First-principles data

crystal & symmetry & theory & net moment [μB per atom] \\
\hline
tetragonal AmBi$_{2}$O$_{4}$I & P4/mmm & r²SCAN & 0.00 \\
monoclinic C$_{8}$H$_{16}$MnN$_{8}$O$_{6}$ & P2$_{1}$/c & r2SCAN+rVV10 & 0.13 \\
tetragonal AuPt$_{12}$Mn$_{3}$ & P4/mmm & r²SCAN & 0.00 \\
Na3Ce3GeS8 & R-3m & r2SCAN+rVV10 & 0.07 \\